Simulation summary

Formula & Case & Theory & Remark & Result \\
\hline
amorphous oxide of In and Ga in the atomic ratio 1:1 & Ga atom (bonded to 4 O at 1.84 to 1.87 Å), defect-free, quenched sample 7 & r²SCAN & such values missed their lab check; a learned potential made the glass; the sign means little, as η is near 1 & quadrupole coupling C_Q of ⁷¹Ga 7.8 MHz; field-gradient asymmetry η 0.93 \\
amorphous oxide of In and Ga in the atomic ratio 1:2 & Ga atom (bonded to 4 O; to 5 O without the defect; 3.36 Å from the defect) at an O vacancy (charge 0; the missing O was bonded to 3 Ga; nearest metals Ga at 1.5 Å, Ga at 1.6 Å, Ga at 2.6 Å, In at 3.1 Å and Ga at 3.4 Å) & LAK on r2SCAN geometries & such values missed their lab check; a learned potential made the glass & quadrupole coupling C_Q of ⁷¹Ga 14.9 MHz \\
amorphous oxide of Ga and Zn in the atomic ratio 5:1 & Ga atom (neighbours O at 1.82, 1.82 and 1.89 Å; H at 1.58 Å; nearest metal Ga at 3.12 Å; 1.58 Å from the defect) at an O vacancy holding two H (charge +2; as one H on metal and a hydroxyl; the missing O was bonded to 3 Ga; nearest metals Ga at 1.8 Å, Ga at 2.0 Å, Ga at 2.2 Å, Ga at 3.1 Å and Zn at 3.6 Å) & LAK on r2SCAN geometries & such values missed their lab check; a learned potential made the glass & quadrupole coupling C_Q of ⁷¹Ga 14.0 MHz; field-gradient asymmetry η 0.30 \\
amorphous Ga₂O₃ & Ga atom (bonded to 4 O and 1 H; to 5 O without the defect; 2.08 Å from the defect) at an O vacancy holding one H (charge +1; as H on metal; the missing O was bonded to 3 Ga; nearest metals Ga at 1.9 Å, Ga at 2.1 Å, Ga at 2.1 Å, Ga at 3.0 Å and Ga at 3.2 Å) & LAK on r2SCAN geometries & such values missed their lab check; a learned potential made the glass & quadrupole coupling C_Q of ⁷¹Ga -19.6 MHz \\
amorphous Ga-Zn oxide (Ga:Zn = 1:5) & Ga atom (bonded to 4 O; 3.21 Å from the defect) at an O vacancy with one H 2.1 Å away (charge -1; as H on metal; the missing O was bonded to 1 Ga and 2 Zn; the metals nearest to the vacant site are Ga at 1.4 Å, Zn at 1.7 Å, Zn at 1.7 Å, Zn at 2.9 Å and Ga at 3.2 Å) & LAK on r2SCAN geometries & such values missed their lab check; a learned potential made the glass; metals trap two of the electrons, and in HSE06 such forms are almost never as stable as charge +1 & quadrupole coupling C_Q of ⁷¹Ga 12.4 MHz \\
amorphous In-Ga-Zn oxide (In:Ga:Zn = 3:2:1) & Ga atom (bonded to 4 O; 2.79 Å from the defect) at interstitial H (charge +1; as a hydroxyl; nearest metals In at 2.6 Å, In at 2.7 Å, In at 2.7 Å, Ga at 2.8 Å and In at 3.0 Å) & LAK on r2SCAN geometries & such values missed their lab check; a learned potential made the glass & quadrupole coupling C_Q of ⁷¹Ga 22.9 MHz \\
amorphous oxide of In and Ga in the atomic ratio 1:5 & Ga atom (with a share of the trapped electrons; neighbours O at 1.82, 1.88 and 1.94 Å; nearest metal Ga at 2.48 Å; 1.45 Å from the defect) at an O vacancy (charge 0; the missing O was bonded to 3 Ga; nearest metals Ga at 1.5 Å, Ga at 1.5 Å, Ga at 3.4 Å, Ga at 3.7 Å and Ga at 3.7 Å) & LAK on r2SCAN geometries & such values missed their lab check; a learned potential made the glass; includes a lasting rearrangement of the glass & quadrupole coupling C_Q of ⁷¹Ga 24.2 MHz; field-gradient asymmetry η 0.28 \\
amorphous oxide of Ga and Zn in the atomic ratio 2:1 & Ga atom (bonded to 4 O; 3.09 Å from the defect) at interstitial H (charge +1; as a hydroxyl; nearest metals Ga at 2.3 Å, Zn at 2.5 Å, Zn at 2.5 Å, Ga at 2.9 Å and Ga at 3.1 Å) & r²SCAN & such values missed their lab check; a learned potential made the glass & quadrupole coupling C_Q of ⁷¹Ga 18.7 MHz; field-gradient asymmetry η 0.36 \\
amorphous Ga-Zn oxide (Ga:Zn = 1:2) & Ga atom (bonded to 4 O; 3.45 Å from the defect) at interstitial H (charge +1; as a hydroxyl; nearest metals Ga at 2.5 Å, Zn at 2.5 Å, Zn at 2.8 Å, Ga at 3.0 Å and Zn at 3.3 Å) & HSE06 on r2SCAN geometries & such values missed their lab check; a learned potential made the glass; includes a lasting rearrangement of the glass & quadrupole coupling C_Q of ⁷¹Ga 19.0 MHz \\
non-crystalline In–Ga–Zn oxide with [In]:[Ga]:[Zn] = 2:3:1 & Ga atom (bonded to 5 O; to 4 O without the defect; 3.71 Å from the defect) at an O vacancy (charge +2; the missing O was bonded to 2 In, 1 Ga and 1 Zn; nearest metals In at 2.3 Å, Zn at 2.3 Å, In at 2.9 Å, Ga at 2.9 Å and Ga at 3.4 Å) & HSE06 on r2SCAN geometries & such values missed their lab check; a learned potential made the glass & quadrupole coupling C_Q of ⁷¹Ga 8.5 MHz \\
non-crystalline In–Ga–Zn oxide with [In]:[Ga]:[Zn] = 1:1:2 & Ga atom (bonded to 4 O; 3.85 Å from the defect) at an O vacancy (charge 0; the missing O was bonded to 1 In, 1 Ga and 2 Zn; nearest metals Zn at 1.8 Å, In at 1.9 Å, Zn at 1.9 Å, Ga at 2.5 Å and Zn at 3.4 Å) & HSE06 on r2SCAN geometries & such values missed their lab check; a learned potential made the glass & quadrupole coupling C_Q of ⁷¹Ga 12.7 MHz \\
non-crystalline In–Ga–Zn oxide with [In]:[Ga]:[Zn] = 1:4:1 & Ga atom (bonded to 6 O; 3.83 Å from the defect) at an O vacancy holding one H (charge -1; as H on metal; the missing O was bonded to 2 Ga; nearest metals Ga at 1.9 Å, Ga at 2.3 Å, Zn at 2.6 Å, Ga at 2.9 Å and Zn at 3.0 Å) & LAK on r2SCAN geometries & such values missed their lab check; a learned potential made the glass; metals trap two of the electrons, and in HSE06 such forms are almost never as stable as charge +1; the sign means little, as η is near 1 & quadrupole coupling C_Q of ⁷¹Ga -14.5 MHz \\
non-crystalline In–Ga–Zn oxide with [In]:[Ga]:[Zn] = 2:1:3 & Ga atom (bonded to 4 O; 2.44 Å from the defect) at interstitial H (charge +1; as a hydroxyl; nearest metals Zn at 2.4 Å, Ga at 2.4 Å, In at 2.4 Å, Zn at 2.6 Å and In at 2.7 Å) & LAK on r2SCAN geometries & such values missed their lab check; a learned potential made the glass; includes a lasting rearrangement of the glass; the sign means little, as η is near 1 & quadrupole coupling C_Q of ⁷¹Ga -16.6 MHz \\
non-crystalline In–Ga–Zn oxide with [In]:[Ga]:[Zn] = 2:1:1 & Ga atom (neighbours O at 1.80, 1.85, 1.89 and 1.93 Å; nearest metal In at 2.92 Å; 1.67 Å from the defect) at an O vacancy (charge +2; the missing O was bonded to 1 In and 2 Ga; nearest metals Ga at 1.7 Å, Ga at 2.2 Å, In at 2.3 Å, Zn at 3.1 Å and In at 3.3 Å) & LAK on r2SCAN geometries & such values missed their lab check; a learned potential made the glass; includes a lasting rearrangement of the glass; the sign means little, as η is near 1 & quadrupole coupling C_Q of ⁷¹Ga -20.7 MHz; field-gradient asymmetry η 0.96 \\
non-crystalline In–Ga–Zn oxide with [In]:[Ga]:[Zn] = 1:3:2 & Ga atom (bonded to 4 O at 1.82 to 1.92 Å), defect-free, quenched sample 8 & HSE06 on r2SCAN geometries & such values missed their lab check; a learned potential made the glass & quadrupole coupling C_Q of ⁷¹Ga 21.4 MHz \\
amorphous In-Ga-Zn oxide (In:Ga:Zn = 1:2:1) & Ga atom (bonded to 4 O; 3.28 Å from the defect) at interstitial H (charge +1; as a hydroxyl; nearest metals Ga at 2.3 Å, Ga at 2.4 Å, In at 2.8 Å, Ga at 2.9 Å and In at 3.0 Å) & HSE06 on r2SCAN geometries & such values missed their lab check; a learned potential made the glass; includes a lasting rearrangement of the glass & quadrupole coupling C_Q of ⁷¹Ga 25.9 MHz \\
amorphous oxide of In and Ga in the atomic ratio 2:1 & Ga atom (bonded to 4 O at 1.83 to 1.89 Å) (the higher in coupling of 2 such), defect-free, quenched sample 3 & HSE06 on r2SCAN geometries & such values missed their lab check; a learned potential made the glass & quadrupole coupling C_Q of ⁷¹Ga 16.6 MHz \\
amorphous oxide of Ga and Zn in the atomic ratio 1:1 & Ga atom (bonded to 5 O at 1.89 to 2.07 Å), defect-free, quenched sample 8 & HSE06 on r2SCAN geometries & such values missed their lab check; a learned potential made the glass & quadrupole coupling C_Q of ⁷¹Ga 7.6 MHz \\
non-crystalline In–Ga–Zn oxide with [In]:[Ga]:[Zn] = 1:3:6 & Ga atom (bonded to 5 O; 2.37 Å from the defect) at interstitial H (charge +1; as a hydroxyl; nearest metals Ga at 2.4 Å, Ga at 2.5 Å, Zn at 2.6 Å, Zn at 2.7 Å and Ga at 2.9 Å) & r²SCAN & such values missed their lab check; a learned potential made the glass & quadrupole coupling C_Q of ⁷¹Ga -15.2 MHz; field-gradient asymmetry η 0.88 \\
non-crystalline In–Ga–Zn oxide with [In]:[Ga]:[Zn] = 3:1:1 & Ga atom (with a share of the trapped electrons; neighbours O at 1.89, 1.91 and 1.93 Å; nearest metal Zn at 2.43 Å; 4.11 Å from the defect) at interstitial H (charge -1; as a hydroxyl; nearest metals In at 2.6 Å, Zn at 2.8 Å, In at 2.8 Å, In at 2.9 Å and In at 3.0 Å) & HSE06 on r2SCAN geometries & such values missed their lab check; a learned potential made the glass; it may ionize in a larger cell; metals trap two of the electrons, and in HSE06 such forms are almost never as stable as charge +1; includes a lasting rearrangement of the glass & quadrupole coupling C_Q of ⁷¹Ga -22.4 MHz; field-gradient asymmetry η 0.42 \\
non-crystalline In–Ga–Zn oxide with [In]:[Ga]:[Zn] = 5:1:6 & Ga atom (bonded to 4 O; 3.74 Å from the defect) at an O vacancy holding one H (charge +1; as H on metal; the missing O was bonded to 4 Zn; nearest metals Zn at 1.9 Å, Zn at 1.9 Å, Zn at 1.9 Å, Zn at 2.2 Å and Ga at 3.4 Å) & HSE06 on r2SCAN geometries & such values missed their lab check; a learned potential made the glass & quadrupole coupling C_Q of ⁷¹Ga -10.2 MHz \\
amorphous InGaZnO4 of low density (4.75 g/cm³) & Ga atom (bonded to 4 O; 3.83 Å from the defect) at an O vacancy holding one H (charge +1; as H on metal; the missing O was bonded to 2 In and 1 Ga; nearest metals Ga at 1.7 Å, In at 2.2 Å, In at 2.3 Å, Ga at 3.0 Å and Zn at 3.1 Å) & LAK on r2SCAN geometries & such values missed their lab check; a learned potential made the glass & quadrupole coupling C_Q of ⁷¹Ga 13.5 MHz \\